Within DFT-HSE06, a substitutional F impurity at the O site in rutile SnO2 (P4_2/mnm) (net charge +1 e) is found to have a smallest eigenvalue of the on-site force-constant matrix of F of 3.2 eV/Å², a middle eigenvalue of the on-site force-constant matrix of F of 6.4 eV/Å² and a maximum principal value of the onsite force-constant tensor Φii of the fluorine atom of 11.6 eV/Å².
the reaction Al(EtCp)(CH3)2* → Al(CH3)2* + (EtCp)* on Al-terminated RuAl(100) was studied in rev-vdW-DF2, where its dTS(Al-C), breaking bond equals 3.25 Å, its rigid-slab imaginary frequency at the first-order saddle point, given as a positive number equals 37 cm⁻¹, its net adsorbate charge at the transition state from Bader analysis equals -1.57 e and its change in forward activation energy on including zero-point energy equals -0.03 eV.
Ni_i at the mixed-type threading dislocation (b = a+c) in GaN (P6_3mc) (slip vector 1/3⟨11-23⟩, slip plane (1-100), line sense [0001], minimum-energy core found, single defect in a cell 10.4 Å long along the line) was studied in HSE06 on r2SCAN geometries (remark: the same calculation in r2SCAN missed its lab check in Si; the core shifts or is rebuilt, so it depends on the defects' spacing; may not be converged with the cell's size), where its binding energy to the dislocation in charge state +1 (positive = attractive) equals 4.03 eV, its binding energy to the dislocation in charge state +2 (positive = attractive) equals 3.86 eV and its binding energy to the dislocation in charge state 0 (positive = attractive) equals 4.60 eV.
Within DFT-r2SCAN, an O atom (bonded to 3 Ga; 3.62 Å from the defect) at interstitial H (charge -1; as a hydroxyl; nearest metals Ga at 2.5 Å, Ga at 2.5 Å, Ga at 2.6 Å, Ga at 2.7 Å and Ga at 2.7 Å) in am-Ga2O3 (remark: not checked against measurements; a learned potential made the glass; metals trap two of the electrons, and in HSE06 such forms are almost never as stable as charge +1; includes a lasting rearrangement of the glass; without the cell's charged background, about 0.2 eV higher per unit of positive charge; with the core hole its sign may differ) is found to have a ΔEB(O 1s, initial state) with respect to the pristine-film O average of -0.01 eV and an O 1s binding energy shift without final-state effects, relative to the same atom in the absence of the defect of 0.12 eV.
Within optB88-vdW//r2SCAN+rVV10, bis(ethylcyclopentadienyl)ruthenium adsorbed on a full inhibitor layer of 2,2,6,6-tetramethyl-3,5-heptanedione (enol) (bound by Hthd + OH* → C11H19O2* + H2O; 1.4 per nm²), less one molecule per cell, on amorphous SiO2 film surface with an areal OH density of 4.1/nm² (surface cell area 1.45 nm²) (remark: not checked against measurements; one patch of a glass that a learned potential made; the slab has a lower form) is found to have an adsorption energy for molecular (undissociated) adsorption, negative if favorable of -1.37 eV.
A substitutional Sn impurity at the Zr site in zircon-type ZrSiO4 was studied in r2SCAN with HSE06 band edges (remark: such peaks were too low in GaN), where its emission maximum assuming radiative hole capture by a center of charge -2 equals 3.92 eV.
MoO2Cl2 adsorbed on a full inhibitor layer of acetic acid (bound by AcOH + OH* → C2H3O2* + H2O; 5.7 per nm²), less one molecule per cell, on wurtzite CoO(0001) with 5.7 bridging OH per nm² (a model of cobalt's native oxide) (1.40 nm² cell) was studied in transition-state theory on rev-vdW-DF2//r2SCAN+rVV10 (remark: not checked against measurements; this method nearly closes the oxide's gap; with estimated vibrations), where its molecular desorption activation energy from the local Arrhenius slope at 400 °C equals 1.62 eV, its common logarithm of k_des in s⁻¹ for the molecularly adsorbed species leaving intact at 250 °C equals 1.7, its common logarithm of k_des in s⁻¹ for the molecularly adsorbed species leaving intact at 400 °C equals 5.2 and its common logarithm of k_des in s⁻¹ for the molecularly adsorbed species leaving intact at 550 °C equals 7.4.
Within harmonic transition-state theory on r2SCAN+rVV10//rev-vdW-DF2, the reaction AlH2* + CuI* → AlH2I* + Cu* on Cu(111) (remark: the same calculation in rev-vdW-DF2 missed its lab check on barriers; close to its periodic image, so may depend on the cell's size; a lower minimum lies just before the saddle) is found to have a log10 of the forward rate constant in s⁻¹ at 200 °C, per site at unit coverages of 12.2, a log10 of the forward rate constant in s⁻¹ at 300 °C, per site at unit coverages of 12.4 and a log10 of the forward rate constant in s⁻¹ at 400 °C, per site at unit coverages of 12.5.
An O atom (bonded to 2 In and 1 Ga; 3.52 Å from the defect) at interstitial H (charge +1; as a hydroxyl; nearest metals Zn at 2.6 Å, Ga at 2.6 Å, Zn at 2.7 Å, In at 2.8 Å and In at 3.2 Å) in melt-quenched amorphous InGaZnO4 (quench rate 3 K/ps) was studied in LAK on r2SCAN geometries (remark: such values missed their lab check; a learned potential made the glass; includes a lasting rearrangement of the glass), where its ¹⁷O C_Q equals 4.17 MHz.
Within rev-vdW-DF2//r2SCAN+rVV10, the etch step (*Ge)2(*GeCl)GeCl + HCl(g) → (*Ge)(*GeCl)GeCl2 + *GeH (HCl breaking the Ge-Ge back bond) on dimer-reconstructed Ge(100)-(2×1) surface with each dimer atom capped by one Cl (1.28 nm² supercell) (remark: r2SCAN+rVV10 missed its lab check on barriers) is found to have a ΔE‡ relative to the adsorbed state of 1.46 eV, a saddle-point energy relative to the separated reactants of 1.32 eV, an Eb,rev of 0.96 eV and a highest overall barrier between any state and a later state on the energy profile of 1.46 eV.
The reaction Mo(PhEt)2 → C16H19Mo* + H* (by C-H scission; Mo(PhEt)2 = bis(ethylbenzene)molybdenum) at a full inhibitor layer of butylphosphonic acid (bound by BuPO3H2 → PC4H10O3* + ½ H2; 5.4 per nm²) on pristine W(110) (1.48 nm² slab cell, gas phase at 10 Pa) was studied in transition-state theory on rev-vdW-DF2//r2SCAN+rVV10 (remark: not checked against measurements; from a constrained structure, not a true saddle; with estimated vibrations), where its log10(k/s⁻¹) from the adsorbed state at 250 °C equals -56.4.
the gas-phase electron–FeBr(CO)3 collision process yielding the Fe(CO)3⁺ fragment ion, a neutral Br atom and 2 free electrons was studied in B2GP-PLYP-D3(BJ)//ωB97X-D3(BJ) (remark: not checked against measurements; a ground state's spin is unsure), where its 0 K thermochemical limit for the reaction equals 10.40 eV.